Calculated properties

compound	theory	Sb-H distance (new bond in the first product) [Å]	Sb-H Mayer bond order (new bond in the first product)	Hirshfeld charge on the Sb in the first product [e]	Si-N distance (new bond in the second product) [Å]	Si-N Mayer bond order (new bond in the second product)	Hirshfeld charge on the Si at the reaction site in the second product [e]
gas-phase ligand-exchange reaction Sb(N(CH₃)₂)3 + Si₂H₆ → SbH(N(CH₃)₂)2 + CH₃N(CH₃)SiH₂SiH₃	ωB97X-D3(BJ)	1.71	0.96	0.37	1.72	1.12	0.26